First-principles data

monoclinic KSn2Se4 in Cm / PET-MAD-S 1.6 (machine-learned potential) / formation energy -0.72 eV per atom
tetragonal Ba3CaMg4Bi8 in I4mm / SevenNet-0 (machine-learned potential) / formation energy -0.64 eV per atom